Computed values

1. BaNbO2N in No. 26: r²SCAN electronic permittivity 5.82, lowest optical vibration 87 cm⁻¹, highest vibration at Γ, with the longitudinal shift 973 cm⁻¹, largest principal refractive index 2.47, largest principal Born charge of Nb 6.94 e
2. Zn2Si3P4 in I41/amd: r²SCAN formation energy -0.3 eV per atom
3. Li3Be2GeSi in No. 160: linear response in PBEsol electron-phonon coupling λ 0.59
4. Ga2GeTe in I-42d: r²SCAN+rVV10, averaged at 300 K mean hole mass 0.31 mₑ
5. V2Be3B in No. 194: r²SCAN net magnetic moment 0.0 μB per atom
6. Li3Zn2SbO6 in C2/m, carriers: electrons: PBEsol, with the gap widened to HSE06's electronic permittivity with the gap widened to HSE06's 3.4, static permittivity with the gap widened to HSE06's 19.0
7. Li8GeO6 in No. 8: r²SCAN theoretical least direct gap 4.25 eV
8. TaNbO5 in Cm: PBE+D3 density 5.98 g/cm³